Computed values

formula & symmetry & case & method & remark & result \\
\hline
W$_{7}$V$_{2}$ & P-3m1, trigonal & - & r²SCAN & - & cell volume per atom 15.3 Å3/atom \\
Bi$_{2}$SnAu(100) surface & Pmmn, orthorhombic & 5.9 Å thick layer & PBEsol+D3(BJ) & doubtful: it includes the strain energy of another functional's geometry & surface formation energy 0.84 J m⁻² \\
BiBaLiI$_{3}$Cl$_{3}$ & P1, triclinic & - & SevenNet-l3i5 (machine-learned potential) & - & formation energy -1.46 eV/atom \\
Fe2HfF8 & I-42m & (110) surface, 7.0 Å film & PBEsol+DMFT & - & largest lasting magnetic moment of any d shell in the paramagnetic regime 3.932 μB; largest unscreened (instantaneous) d-shell local moment 3.941 μB \\